Calculated properties

r2SCAN meta-GGA run on Nb2Fe3Co (space group R-3m), Ni substituting for Co, 1 in 4 finished: N(E) within ~0.4 eV of EF = 1.069 states/eV per atom, spin polarisation of the electronic states near the Fermi level = 10.07 %, net spin magnetic moment per cell = 35.83 Bohr magnetons, largest atomic spin magnetic moment = 2.622 Bohr magnetons
DFT (PBEsol) run on Ga12TiY3 (space group P4/mmm, no. 123), neutral N interstitial, 32-atom cell finished: N(E) within ~0.4 eV of EF = 0.403 states/eV per atom
DFT (PBEsol) run on NiPd2Te4 (space group C2/m, no. 12), Fe-for-Pd substitution, 1 in 8 finished: substitution energy = 0.79 eV
r2SCAN+rVV10 run on Al3Ga2O8 (space group C2/m, no. 12), (1 0 0) facet, 13.5 Å film finished: surface energy per unit area = 1.39 J/m²
mBEEF run on Ga2Mg (space group P6_3/mmc, no. 194), (0001) facet, 13.6 Å film (remark: doubtful) finished: N(E) within ~0.2 eV of EF = 0.430 states/eV per atom
DFT (PBEsol) run on Zr3GeO (space group Cmcm, no. 63), (1 0 0) facet, 5.3 Å film finished: workfunction = 3.36 eV
SevenNet-0 (machine-learned potential) run on Al3Rh2Fe (space group P4/mmm, no. 123), (1 1 0) facet, 8.3 Å film finished: surface energy per unit area = 1.83 J/m²
DFT-LDA run on SnS2, sheet finished: theoretical largest energy gap near the Fermi level = 1.454 eV, theoretical energy separation between the highest filled and lowest empty states = 1.454 eV
DFT-LDA run on manganese aluminum boride MAB phase, Pd-for-Mn substitution, 1 in 10 finished: N(E) within ~0.4 eV of EF = 0.631 states/eV per atom, spin polarisation of the electronic states near the Fermi level = 5.05 %, net spin magnetic moment per cell = 1.969 Bohr magnetons, largest atomic spin magnetic moment = 0.547 Bohr magnetons
r2SCAN+rVV10 run on Zn5Cu6Ge (space group P2/m, no. 10), Ni-for-Cu substitution (next to 4 Cu, 2 Ge and 6 Zn), 1 in 12 finished: substitution energy = -0.43 eV
r2SCAN meta-GGA run on PbSn2SSe2 (space group I4/mmm), neutral Se vacancy, 30-atom cell finished: average nearest-neighbor outward relaxation at the defect site = -0.144 Å
rVV10 run on 2H-niobium disulfide, Gd-for-Nb substitution, 1 in 8 finished: lattice constant a = 3.442 Å, c-axis lattice parameter = 11.96 Å, average distance from the impurity site to the 6 nearest atoms = 2.681 Å, relative change in mean atomic volume = 3.625 %
HSE12 run on AlGa2Pd4Sc (space group R-3m, no. 166), (10-10) facet, 5.1 Å film finished: workfunction = 4.23 eV
PET-OMat-S (machine-learned potential) run on AlGa2InP4 (space group P3m1, no. 156), Tl-for-In substitution, 1 in 4 finished: substitution energy = 1.00 eV
r2SCAN meta-GGA run on AlIrTaLi (space group F-43m, no. 216), (1 1 0) facet, 15.1 Å film finished: mean NN distance = 2.602 Å, z_max − z_min of the slab's atomic positions = 15.52 Å, minimum atomic pair distance r_min = 2.484 Å
r2SCAN meta-GGA run on NiCo6Ti5 (space group C2/m, no. 12) finished: N(E) within ~0.4 eV of EF = 0.732 states/eV per atom
DFT (PBEsol) run on Al2CoMn2B2 (space group Cmmm, no. 65), (1 0 0) facet, 4.3 Å film finished: N(E) within ~0.2 eV of EF = 0.779 states/eV per atom, spin polarisation of the electronic states near the Fermi level = -23.88 %, largest atomic spin magnetic moment = 2.265 Bohr magnetons
r2SCAN meta-GGA run on Nb2TaZr (space group P4/mmm, no. 123), neutral vacant Zr site, 32-atom cell, from the pure elements finished: formation enthalpy = 2.70 eV
r2SCAN meta-GGA run on Y4GeBi2Te (space group P2/m, no. 10), neutral Bi on the Ge site, 32-atom cell, from the pure elements finished: formation enthalpy = -0.40 eV
HSE06 hybrid DFT run on La8As5P (space group I-4, no. 82), Zr-for-La substitution (9-fold site), 1 in 16 finished: N(E) within ~0.4 eV of EF = 0.681 states/eV per atom
DFT (PBEsol) run on Al5NiPt3 (space group P3m1, no. 156), Pb-for-Al substitution (site 4 of 5), 1 in 20 finished: N(E) within ~0.4 eV of EF = 0.530 states/eV per atom
HSE06 hybrid DFT run on PtTa4 (space group I4/m, no. 87), (1 0 0) facet, 3.5 Å film finished: theoretical VBM–CBM gap = 0.00 eV
PET-MAD-S 1.6 (machine-learned potential) run on SnAuPt4 (space group P2_1/m, no. 11), Al-for-Pt substitution (next to 1 Au, 10 Pt and 1 Sn), 1 in 16 finished: substitution energy = -2.14 eV
HSE06 hybrid DFT run on SnGeBi4Te8, Sb-for-Bi substitution (site 1 of 2) in a sheet, 25% Sb finished: lattice constant a = 4.350 Å, unit-cell parameter b = 7.560 Å, z_max − z_min of the atomic positions = 11.06 Å, average distance from the impurity site to the 6 nearest atoms = 3.091 Å, relative change in area per atom = -0.894 %
HISS run on NaLa2IrO6 (space group P21/c) finished: theoretical largest energy gap near the Fermi level = 2.397 eV, largest atomic spin magnetic moment = 1.128 Bohr magnetons
DFT (PBEsol) run on GdCu (space group Pm-3m), (110) surface, 12.2 Å film finished: surface energy per unit area = 1.10 J/m²
HSE06 hybrid DFT run on AuLiBr2 (space group R-3m, no. 166) finished: hole effective mass (harmonic mean over directions) = 1.145 m0
N12 run on TiTaMo3 (space group Fmm2), (010) surface, 9.1 Å film finished: N(E) within ~0.2 eV of EF = 1.064 states/eV per atom
r2SCAN meta-GGA run on Ti8CN4 (space group R-3m), neutral Ti vacancy (4-fold site), 26-atom cell finished: N(E) within ~0.4 eV of EF = 0.489 states/eV per atom
DFT (PBEsol) run on Nb4Ta4Zr3Hf (space group Cm, no. 8) finished: volume = 18.8 Å3/atom
r2SCAN meta-GGA run on Ti2NbBa3O9 (space group P-3m1, no. 164), neutral Nb on the Ti site, 30-atom cell finished: average nearest-neighbor outward relaxation at the defect site = 0.009 Å, largest displacement of a host atom = 0.056 Å
PBEsol+DMFT run on Ru2Ca2O7 (space group Imma, no. 74), Fe-for-Ru substitution (site 1 of 2), 1 in 8 finished: largest screened d-shell local moment in the paramagnetic phase = 3.034 Bohr magnetons, largest instantaneous d-shell magnetic moment = 3.271 Bohr magnetons